## alpha-quartz silicon(IV) oxide, tin–phosphorus defect pair (Sn_{Si}–P_{Si}), μ_tot(q = +1) = 0 μB, μ_tot(q = 0) = 1 μB
HISS results
remark: one vibration describes it poorly; such barriers missed their lab check, and real ones can be far lower
Marcus activation energy for hole capture by the defect in charge state 0: 1.53 eV

## Rh (Fm-3m), randomly placed Mo atoms on Rh sites, 2.9 per 100 lattice sites
DFT-PBEsol results
density: 12.6 g/cc
(V − V_perfect)/V_perfect at equal number of lattice sites (uncertainty ≥ 0.5 pp): 0.4 %

## β-Si3N4(0001) with 6.0 NH2 and 6.0 NH per nm², reaction N-AlMeCl* + N2H4 → N-AlCl(NHNH2)* + CH4 (co-reactant's ligand exchange; following N-H* + AlMe2Cl → N-AlMeCl* + CH4; the grafted Al is bonded to one N and two NH2 of the surface), 1.50 nm² cell
r²SCAN+rVV10 results
calculated thin-slab band gap including surface states before the reaction: 3.94 eV
calculated thin-slab band gap including surface states at the transition state: 3.90 eV
calculated thin-slab band gap including surface states after the reaction and removal of any gaseous product: 3.82 eV

## gas-phase reaction MoO(NH₂)₃Cl + NH₃ → MoO(NH₂)₄ + HCl
CCSD(T)//ωB97X-D3(BJ) results
remark: the same calculation in ωB97M-V missed its lab check on transition metals' reaction enthalpies
ΔH of reaction at 298 K: 98.2 kJ/mol

## ferroelectric o-phase (Pca21) Hf₀.₅Zr₀.₅O₂ (001) layer between two grounded Ti-terminated TiN (111) contacts, 8 cation planes thick, ordered alloy, rock-salt TiN strained to fit the film, abrupt single-domain model, polarization counted from cubic fluorite, with Ta in place of the metal of the electrode's first plane at its top interface, polarized away from the top interface, at the interface that the polarization points toward
r²SCAN+rVV10 results
remark: not checked against measurements; the film became distorted at an interface; the film reconstructed here
number of contacts per unit area between film O and electrode Ti atoms: 22.7 per nm²
shortest contact distance between film O and electrode Ti atoms: 2.08 Å
⟨d⟩ of O(film)–Ti(electrode) contacts: 2.18 Å
number of contacts per unit area between film Hf and electrode Ti atoms: 11.4 per nm²
shortest contact distance between film Hf and electrode Ti atoms: 2.87 Å
⟨d⟩ of Hf(film)–Ti(electrode) contacts: 3.19 Å

## monoclinic hafnium(IV) oxide (P2₁/c, No. 14), gold atom occupying a hafnium lattice site (Au_{Hf}), charge state -3, Au relaxed off-center, resembling an interstitial–vacancy pair
DFT-r2SCAN results
distance of the gold atom from its nominal lattice position: 1.19 Å

## (001)Ge/HfO₂ structure, Ge atom (bonded to 1 F at 1.72 Å, 1 O at 1.85 Å and 2 Ge at 2.46 to 2.50 Å; bonded to the added F; 0.6 Å into the Ge from the interface) at a Ge dangling bond (backed by two Ge and one O) with added F (charge 0; 0.2 Å into the amorphous HfO2 from the interface) in a stack
HSE06 ΔSCF results
remark: atoms' shifts narrowly missed their lab check; one small model of the interface
Ge 2p core-level shift (CLS) referenced to the same atom in the defect-free cell: 0.62 eV

## gas-phase silylation Rh(acac)(cod) + SiHCl₃ → Rh(SiCl₃)(cod) + Hacac, Hacac: acetylacetone (enol), acac: acetylacetonate, cod: 1,5-cyclooctadiene
ωB97M-V//ωB97X-D3(BJ) results
remark: not checked against measurements; an atom bridges the metal and another atom in the product
ΔH of reaction at 298 K: 82.6 kJ/mol
ΔG_rxn (100 °C, 1 bar): 69.5 kJ/mol
ΔG_rxn (200 °C, 1 bar): 66.5 kJ/mol
ΔG_rxn (300 °C, 1 bar): 63.5 kJ/mol
ΔG_rxn (400 °C, 1 bar): 60.6 kJ/mol

## wurtzite aluminium nitride (P6₃mc, No. 186), sulfur atom occupying a nitrogen lattice site (S_{N}), charge 0, spin 1/2, about Cs symmetry, nucleus: Al with 4 N at 1.88 to 1.91 Å, 3.26 Å from the atom with the most spin
r²SCAN on HSE06 geometries results
e²qQ/h of ²⁷Al: -2.40 MHz
N↑ − N↓ in the atom's Voronoi cell: 0.012 electrons

## transfer of one hydrogen atom from (CH₃)₂NNH₂* to the surface, leaving CH₃N(CH₂)NH₂*, on Mo(110) initially covered with 2.3 EtCp groups/nm², in-plane cell area 1.75 nm²
rev-vdW-DF2 results
remark: this method missed its lab check on clean surfaces' barriers; any barrier to entering the layer is left out
transition-state energy relative to the gas-phase reactant: -0.12 eV

## WOCl₄ + HF → W(OH)Cl₄F (addition, gas phase)
ωB97X-D3(BJ) results
ΔS‡ (298 K, 1 bar, singlet path, vs. separated reactants): -141.7 J/(mol K)
ZPE contribution to ΔH‡ relative to the separated reactants on the singlet surface: 0.0 kJ/mol

## elemental ruthenium (P6₃/mmc, No. 194), Cl-N complex (off-center substitutional Cl at the Ru site, interstitial N), pair at 2.50 Å in a cell of 96 lattice sites, no bridging host atoms, 3 Ru in the first shell of Cl, 5 in that of N
RPBE on rescaled r²SCAN geometries results
remark: not checked against measurements; may include binding to the vacancy beside Cl; the interaction reaches far, so further shells and periodic images may matter
binding energy (positive for attraction): 0.972 eV